Computed values

According to DFT-r2SCAN, Mg5SbZn3S9 (space group P1) (far pair) (remark: doubtful: the cell, or its vacuum, may be too small for this result) has a pair interaction energy E_int (negative values indicate attraction) of -0.039 eV.